| Crystal | Space group | System | Functional | Remark | Result |
|---|---|---|---|---|---|
| reaction Mo((CH3)3CN)2(N(CH3)2)2* → Mo((CH3)3CN)2(CH3NCH2)(N(CH3)2)* + H* on Mo(110) | - | - | optB88-vdW//rev-vdW-DF2 | the same calculation in rev-vdW-DF2 missed its lab check | activation barrier from the adsorbed reactant 0.49 eV; energy of the transition state relative to the gas-phase reactant -4.19 eV |
| cyclic surface species cyclo[CH2CH2CH2CH2CH] on the mixed cobalt/silicon-terminated CoSi(100) face | - | - | rev-vdW-DF2 | - | net Bader charge on the adsorbate -0.56 e; work function change on adsorption (one adsorbate per 1.17 nm²) -0.51 eV; highest harmonic wavenumber of the adsorbate 2994 cm-1 |
| pentatitanium trisilicide (Ti5Si3) | P6_3/mcm, No. 193 | Sn-on-Si substitution (Sn_Si) | r2SCAN meta-GGA | - | magnetic moment of Sn 0.0 μB; relaxation volume 9.8 Å³; shortest Sn-Ti distance 2.66 Å; shortest Sn-Si distance 3.02 Å |
| substitutional W on Al sites at the Σ5 (210)[001] STGB in L1₂ Al3Sc | - | with 0.89 solute atoms per square nanometre | DFT (PBEsol) | not checked against measurements | segregation energy from the same sort of site in bulk Al3Sc (negative if bound) (most stable site) -0.78 eV |
| Si-doped monoclinic HfO2 (P21/c) with 9.38% of cation sites substituted | - | fully relaxed, single Hf29Si3O64 SQS | HSE06 on r2SCAN+rVV10 geometries | not checked against measurements; the polar phase is strongly distorted; the monoclinic phase is strongly distorted | energy relative to the polar Pca21 phase -52.8 meV per formula unit |
| amorphous HfF4 | - | reaction Hf* + 4 F* + 3 Zn(C2H5)2(g) → Hf vacancy + HfF(C2H5)3(g) + 3 ZnF(C2H5)(g) at a top Hf atom (originally bonded to 6 F), 1.39 nm² cell | ωB97M-V//r2SCAN+rVV10 | r2SCAN+rVV10 missed its lab check on which materials etch; one site of one small amorphous model | overall reaction energy per atom removed 6.59 eV |
| methylated amorphous SiO2 as a model for SiOCH, with 2.8 Si–CH3 nm⁻² and 1.4 OH nm⁻² | - | reaction O-H* + Hf(MeCp)2Me2 → O-Hf(MeCp)2Me* + CH4 (Hf(MeCp)2Me2 = dimethylbis(methylcyclopentadienyl)hafnium), cell footprint 1.45 nm², gas pressure set to 10 Pa | transition-state theory on optB88-vdW//r2SCAN+rVV10 | r2SCAN+rVV10 missed its lab check on sticking probabilities; one patch of a glass that a learned potential made; the slab may have a lower form | log10 of the net rate per site in s⁻¹, ignoring competing reactions (150 °C) 3.9; log10 of the net rate per site in s⁻¹, ignoring competing reactions (250 °C) 2.9; log10 of the net rate per site in s⁻¹, ignoring competing reactions (350 °C) 2.0; log10 of the net rate per site in s⁻¹, ignoring competing reactions (450 °C) 1.4 |
| dicobalt hexacarbonyl tert-butylacetylene adsorbed on amorphous InGaZnO4 with 6.9 OH per nm² | - | molecular adsorption, coverage 0.43 nm⁻² | RPBE-D3//r2SCAN+rVV10 | not checked against measurements; one small patch, and a learned potential made the glass; the surface is metastable, as it has a lower form | adsorption energy (negative if bound) -0.90 eV |
| the gas-phase reaction Nb(vinyl)Cl4 → NbCl4 + vinyl | - | - | a collision-limit estimate on r2SCAN-D4//PBE0-D3(BJ) | not checked against measurements | log10 of an upper bound on the high-pressure rate constant in s⁻¹ (200 °C) -2.6; log10 of an upper bound on the high-pressure rate constant in s⁻¹ (300 °C) 1.1; log10 of an upper bound on the high-pressure rate constant in s⁻¹ (400 °C) 3.7 |
| the gas-phase ion-pair formation e⁻ + Ru(O2CH)2 → Ru(O2CH)⁺ + O2CH⁻ + e⁻ | - | - | B2GP-PLYP-D3(BJ)//ωB97X-D3(BJ) | not checked against measurements | thermochemical threshold energy at 0 K 8.84 eV |
| LiF (100) | - | reaction Li(NH3)* + F* → Li vacancy + LiF(NH3)(g) at a top Li atom (originally bonded to 5 F), cell area 1.18 nm² | RPBE//r2SCAN+rVV10 | not checked against measurements | desorption energy of the etch product 2.50 eV |
| Ge(100)-(2×1), with one H on each dimer atom | - | etch step (*Ge)2(*GeH)GeH + HBr(g) → (*Ge)2(*GeH)GeBr + H2(g) (HBr replacing H), 1.28 nm² cell | r2SCAN+rVV10 | not checked against measurements | adsorption energy before reaction (negative if bound) -0.21 eV; reaction energy (from the separated reactants to the separated products) -0.89 eV; reaction energy (from the separated reactants to the adsorbed products, before desorption) -0.93 eV; desorption energy of the gaseous product 0.04 eV |
| SiBr2 adsorbed on Si-terminated tetragonal WSi2(112) | - | - | RPBE//rev-vdW-DF2 | the same calculation in rev-vdW-DF2 missed its lab check on binding energies | harmonic free energy of adsorption at 10 Pa (200 °C) -0.11 eV; harmonic free energy of adsorption at 10 Pa (300 °C) 0.16 eV; harmonic free energy of adsorption at 10 Pa (400 °C) 0.42 eV |
| La2BiO2 | I4/mmm | r2SCAN structure | PBEsol + Boltzmann transport with a constant mean free path | not checked against measurements | transverse orbital magnetoresistance Δρ/ρ (averaged over three axes, with field times mean free path at 100 T nm) 0.63 %; transverse orbital magnetoresistance Δρ/ρ (averaged over three axes, with field times mean free path at 1000 T nm) 23 %; longitudinal orbital magnetoresistance Δρ/ρ (averaged over three axes, with field times mean free path at 100 T nm) 0.26 %; longitudinal orbital magnetoresistance Δρ/ρ (averaged over three axes, with field times mean free path at 1000 T nm) 5.5 % |
| gaseous CF3CF2CHF2 | - | name: 1,1,1,2,2,3,3-heptafluoropropane | ωB97M-V//ωB97X-D3(BJ) | - | F 2p share of the orbital emptied by vertical ionization 60 %; C 2p share of the orbital emptied by vertical ionization 28 %; H 1s share of the orbital emptied by vertical ionization 5 %; share of the orbital emptied by vertical ionization that lies outside the free atoms' occupied shells 4 %; root-mean-square radius of the orbital emptied by vertical ionization 1.8 Å |
| adlayer of iPr-dad on Ni(111) | - | 1.32 nm² cell, iPr-dad: 1,4-diisopropyl-1,4-diazabutadiene | r2SCAN+rVV10//rev-vdW-DF2 | not checked against measurements | mean adsorption energy per adsorbate (negative if bound) (0.8 per nm²) -3.21 eV |
| hafnium dioxide (HfO2) | Pca2_1, No. 29 | H–Si complex (H_i–Si_Hf), charge -1, C1 symmetry, local vibrational mode: the highest of 6, mainly a stretch of Si-H | HSE06 at r2SCAN's lattice | - | harmonic wavenumber 2736 cm-1 |
| amorphous TiO2 surface with an OH density of 4.1 nm⁻² | - | reaction O-H* + Ti(NMe2)4 → O-Ti(NMe2)3* + HNMe2 (Ti(NMe2)4 = tetrakis(dimethylamido)titanium) at a full inhibitor layer of bis(dimethylamino)dimethylsilane (bound by SiMe2(NMe2)2 + H* → SiC4H12N* + C2H7N; 2.0 per nm²), supercell area of 1.46 nm² | optB88-vdW//r2SCAN+rVV10 | not checked against measurements; one patch of a glass that a learned potential made | transition-state energy (relative to the separated reactants) -0.79 eV; activation barrier (from the adsorbed state) 0.37 eV; reaction energy (from the separated reactants to the adsorbed products) -0.98 eV; reaction energy (from the separated reactants to the separated products) -1.13 eV |
| clean (111) facet of Cu | - | pentakis(dimethylamido)tantalum adsorbed on a full inhibitor layer of acetylacetone (enol) (bound by Hacac → C5H7O2* + ½ H2; 2.7 per nm²), less one molecule per cell,, supercell area of 1.48 nm² | transition-state theory on optB88-vdW//r2SCAN+rVV10 | not checked against measurements; with estimated vibrations | Arrhenius activation energy of molecular desorption (250 °C) 1.09 eV; log10 of the rate constant of molecular desorption in s⁻¹ (150 °C) 6.7; log10 of the rate constant of molecular desorption in s⁻¹ (250 °C) 9.2; log10 of the rate constant of molecular desorption in s⁻¹ (350 °C) 10.8 |
| amorphous In-Ga-Zn-O (In:Ga:Zn = 1:1:2) | - | O atom (bonded to 2 In, 1 Ga and 1 Zn; 2.69 Å from the defect) at interstitial H (charge +1; as a hydroxyl; nearest metals In at 2.5 Å, In at 2.6 Å, Zn at 2.7 Å, In at 2.8 Å and Zn at 2.8 Å) | LAK on r2SCAN geometries | such values missed their lab check; a learned potential made the glass | quadrupole coupling C_Q of ¹⁷O 2.55 MHz |
| antipolar Pbca HfO2 co-doped with 6.25% La and 6.25% Gd on the cation sublattice and charge-compensated by 3.12% vacancies on the O sublattice | - | fully relaxed, single Hf28La2Gd2O62 SQS | DFT-LDA | not checked against measurements | energy relative to the polar Pca21 phase -2.3 meV per formula unit |
| platinum silicide (PtSi) | Pnma, No. 62 | N at an interstitial site (N_i) | DFT (PBEsol) | not checked against measurements; the crystal distorts easily, so it may depend on the cell; a host atom left its site as it relaxed | formation energy relative to that of N's most stable site (extreme Pt-rich limit, where a native defect costs no energy) 1.19 eV; formation energy relative to that of N's most stable site (extreme Si-rich limit, where a native defect costs no energy) 2.15 eV; formation energy relative to that of N's most stable site (chemical potentials midway between their two extremes) 1.67 eV |
| β-silicon nitride | - | Fe-on-Si substitution (Fe_Si), charge 0, spin 2, about Cs symmetry, nucleus: Si with 4 N at 1.71 to 1.74 Å, 3.08 Å from the atom with the most spin, mean of 6 alike | r2SCAN on HSE06 geometries | the ground state is unsure; the isotropic part lacks core polarization | isotropic ²⁹Si hyperfine coupling a -3.99 MHz; axial ²⁹Si hyperfine coupling b (A∥ = a + 2b) -0.67 MHz |
| Ti(HF)(NH)* formation from Ti(NH2)F* on N/Ti-terminated TiN(100) | - | - | harmonic transition-state theory on r2SCAN+rVV10//rev-vdW-DF2 | the same calculation in rev-vdW-DF2 missed its lab check on barriers; probably too high; only an estimate, as no saddle converged; a reactant or product has no intact minimum | log10 of the forward rate constant in s⁻¹ (200 °C) -18.1; log10 of the forward rate constant in s⁻¹ (300 °C) -12.3; log10 of the forward rate constant in s⁻¹ (400 °C) -8.2 |